(101)-oriented Fe2MnNi3 surface (P4/mmm, tetragonal), 4.8 Å thick; MEAM (force field); specific surface energy 2.0 J/m²
Cu4LaO4S2Sb3Se2 (I4mm, tetragonal); SevenNet-l3i5+D3(BJ) (machine-learned potential); ω_max(Γ) of the simulation cell 529.7 cm-1; formation energy referenced to the P4mm phases of Cu2Sb2O2SSe and Cu2La2O2SSe -25.68 meV atom⁻¹
(11-20)-oriented C4MoSiW2 surface (P3m1, trigonal), 4.7 Å thick; LDA; electron affinity 4.8 eV
Cd2ZnWO6 (P21/c); HSE06; V/N 11 Å3/atom